First-principles data

Zr4CoPd [P4/mcc], neutral Zr-on-Pd antisite defect, 24-site supercell, all Δμ = 0 relative to the elemental phases by PET-OMat-S (machine-learned potential) -> defect formation energy 2.28 eV
CaCuAl [I4/mmm], neutral Ca-site vacancy, 30-site supercell, all Δμ = 0 relative to the elemental phases by MS-PBEl (remark: doubtful: it includes the strain energy of another functional's geometry) -> defect formation energy 2.48 eV
Mg5PtZn4 [P4/mmm], neutral Zn-site vacancy (8-fold site), 40-site supercell, all Δμ = 0 relative to the elemental phases by r2SCAN+SOC (remark: doubtful: it includes the strain energy of another functional's geometry) -> defect formation energy 0.42 eV
TiTaNbRu3 [P4mm], neutral Ta-on-Ti antisite defect, 24-site supercell, all Δμ = 0 relative to the elemental phases by DFT-r2SCAN -> defect formation energy 0.86 eV
BaSr2Mn2Si4O14 [C2], neutral Mn-site vacancy (4-fold site), 46-site supercell, all Δμ = 0 relative to the elemental phases by DFT-HSE06 -> defect formation energy 8.81 eV
Sc3In2Al3N8 [P3m1], neutral In-site vacancy (site 2 of 2), 48-site supercell, all Δμ = 0 relative to the elemental phases by DFT-HSE06 (remark: doubtful: it includes the strain energy of another functional's geometry) -> defect formation energy 6.27 eV
Y6In5Ga [C2/m], neutral Y-on-In antisite defect (site 2 of 3), 36-site supercell, all Δμ = 0 relative to the elemental phases by DFT-PBEsol -> defect formation energy 1.08 eV
Pd5CuGa6 [C2/m], neutral Cu-on-Pd antisite (site 3 of 3), 36-atom cell, from the pure elements by WC (remark: doubtful: it includes the strain energy of another functional's geometry) -> defect formation energy 1.05 eV
SrMg2WN4 [Pmn21], neutral N vacancy (3-fold site), 32-atom cell, from the pure elements by DFT-PBEsol (remark: doubtful: a label or description may not fit the structure that was computed) -> defect formation energy 3.71 eV
Sn5Ge4Si [Cm], neutral Sn-site vacancy (site 1 of 5), 30-site supercell, all Δμ = 0 relative to the elemental phases by DFT-HSE06 (remark: doubtful: it includes the strain energy of another functional's geometry) -> defect formation energy 2.44 eV
Sr4PbO5 [I4], neutral Cu interstitial defect, 30-site supercell, all Δμ = 0 relative to the elemental phases by DFT-HSE06 -> defect formation energy 4.00 eV
Ba4ScNb3O12 [Im-3m], neutral B interstitial defect, 40-site supercell, all Δμ = 0 relative to the elemental phases by DFT-r2SCAN -> defect formation energy 4.21 eV
Sc8As3Te4S [R-3m], neutral Sc-site vacancy (next to 3 As and 3 Te), 32-site supercell, all Δμ = 0 relative to the elemental phases by PET-MAD-S 1.6 (machine-learned potential) -> defect formation energy 2.06 eV
Ba2SrPd9 [C2/m], neutral Pd-site vacancy (site 1 of 3), 36-site supercell, all Δμ = 0 relative to the elemental phases by r2SCAN+SOC (remark: doubtful: it includes the strain energy of another functional's geometry) -> defect formation energy 1.26 eV
Mg4La3Sc [P4/mmm], neutral La-site vacancy (next to 6 La and 8 Mg), 32-site supercell, all Δμ = 0 relative to the elemental phases by AM05 (remark: doubtful: it includes the strain energy of another functional's geometry) -> defect formation energy 1.83 eV
TiMo3Se3Te5 [P1], neutral Te-site vacancy (site 1 of 5), 24-site supercell, all Δμ = 0 relative to the elemental phases by DFT-r2SCAN (remark: doubtful: it includes the strain energy of another functional's geometry) -> defect formation energy 2.76 eV